Compound & Symmetry & Case & Method & Remark & Result \\
\hline
willemite-II silicon nitride & - & antimony-for-silicon substitution, 8.33% Sb & HSE & doubtful & total spin magnetic moment of the cell 0.996 μB \\
FePI & Pmn21, No. 31 & neutral iron vacancy, 24-atom cell & optB88-vdW & doubtful: the moment doesn't fit the electron count, so bands are partly filled on this k-mesh & total spin magnetic moment of the cell 1.727 μB; maximum local spin moment 0.304 μB \\